DFT results

MACE-MPA-0 (machine-learned potential) run on RbKO₂ (Imm2) finished: V/N = 22 Å³ per atom